Ba₂Pd₂Zn(110) surface [No. 15] / r2SCAN / γ_surf: 0.5 J/m²
MgICl(10-11) surface [No. 164] / r2SCAN+rVV10 / γ_surf: 0.2 J/m²
LiAlGeO4 [Imma], (010) surface / r2SCAN / γ_surf: 2.3 J/m²
BaRh2B2 [I4/mmm], (001) surface, another cut / r2SCAN+rVV10 / γ_surf: 1.4 J/m²
Ca₂RuPd(331) surface [No. 225], alternative termination / r2SCAN+rVV10 / γ_surf: 1.3 J/m²
WB2P4 [P63mc], (20-21) surface / r2SCAN (remark: may be polar) / γ_surf: 2.2 J/m²
La₂Ac(10-11) surface [No. 191] / PBE / γ_surf: 0.7 J/m²
PbCu₂O₂(021) surface [No. 15] / r2SCAN+rVV10 / γ_surf: 0.8 J/m²